hafnium zirconate (HfZrO₄) in Pc, aluminum–aluminum complex (Al_Hf–Al_Zr), ordered alloy / DFT-HSE06 / binding energy for Fermi energy at mid-gap (positive means attraction): 0.19 eV / binding energy for Fermi energy at the conduction band edge (positive means attraction): 0.19 eV
TbSF in P4/nmm, fluorine antisite on the sulfur site (F_S) / r²SCAN with HSE06 band edges (remark: 4f levels left out) / ε(+/0) − E_v: 2.15 eV / donor ionization energy (+/0): 0.02 eV
β-GaAlO₃, chromium substituting for gallium (Cr_Ga), at the chemical potential limit most favorable to the defect / r²SCAN with HSE06 band edges / ΔH_f (E_F = E_VBM + E_g/2): 1.32 eV
2H-tungsten(IV) selenide in P6₃/mmc, zinc interstitial (Znᵢ), at the chemical potential limit most favorable to the defect / r²SCAN+rVV10 with HSE06 band edges (remark: further charges may be stable) / ΔH_f (E_F = E_VBM + E_g/2): 2.84 eV